First-principles data

* SnReS3Se (P3m1, no. 156), [0001] axis strained uniaxially by +1.2%: LDA near-Fermi-level density of states (DOS, window half-width ≈ 0.2 eV) 0.516 states/eV per atom
* SrAg4AsSb (R3m, no. 160), [0001] axis strained uniaxially by -1.6%: PBE+D4 near-Fermi-level density of states (DOS, window half-width ≈ 0.2 eV) 0.138 states/eV per atom, strain energy 1.189 meV per atom, longitudinal stress in uniaxial tension (+) or compression (−) -1.165 GPa
* HfWN (Cm, no. 8): r²SCAN+rVV10 near-Fermi-level density of states (DOS, window half-width ≈ 0.2 eV) 0.300 states/eV per atom
* CrMnSi2 (P21, no. 4): LDA near-Fermi-level density of states (DOS, window half-width ≈ 0.2 eV) 0.793 states/eV per atom, spin polarisation of the electronic states near the Fermi level -0.17 %, max. atomic spin moment m_s 1.464 μ_B